DFT results

r2SCAN run on α-germanium, substitutional F dopant finished: F–Ge nearest-neighbour bond length for charge 0 = 1.85 angstrom, distance of the F atom from the lattice site, charge 0 = 1.13 angstrom, F–Ge nearest-neighbour bond length for charge -1 = 2.03 angstrom, distance of the F atom from the lattice site, charge -1 = 1.36 angstrom, F–Ge nearest-neighbour bond length for charge -3 = 1.85 angstrom, distance of the F atom from the lattice site, charge -3 = 1.40 angstrom